Simulation summary

* CrCuAl₂ [P4/mmm, No. 123]: r²SCAN unscreened free-carrier plasma energy ħω_p 4.16 eV, smallest principal value of unscreened ħω_p 4.10 eV, lowest-energy plasmon 17.25 eV, absorptance averaged over the solar spectrum in the opaque limit 43 %, visible transmittance T_vis at a film thickness of 10 nm 19 %, energy width ΔE of the hyperbolic window 0.00 eV